Calculated properties

Tl2NiF4 (I4/mmm) by hybrid DFT (HSE06) → calculated E_g 4.50 eV